amorphous InGaZnO₄ (quenching rate = 270 K/ps) with one O atom replaced by N, charge +1, as N bonded to an O, with O bonded to Ga at 1.83 Å, In at 2.23 Å, Zn at 2.44 Å, and N bonded to Zn at 1.92 Å, In at 2.19 Å by r²SCAN (remark: a learned potential made the glass) -> O-N bond length 1.548 Å, highest harmonic wavenumber of the defect's atoms, with the host held 719 cm-1, Bader charge of that O -0.93 e, Bader charge of that N -0.81 e